{"formula": "beta-ZrF4 (100)", "case": "reaction Zr* + CH3CN(g) → Zr(CH3CN)* at a top Zr atom (originally bonded to 6 F), 1.54 nm² surface cell", "xc": "rev-vdW-DF2//r2SCAN+rVV10", "remark": "not checked against measurements", "reaction energy of ligand uptake [eV]": -1.36}
{"formula": "Σ33 [1-10](441) symmetrical tilt grain boundary in face-centered cubic rhodium", "xc": "RPBE", "remark": "not checked against measurements; a lower structure may exist; the cut leaves faces that lie above the crystal's plain ones; may depend on the cell's size", "work of separation [J/m2]": 3.32}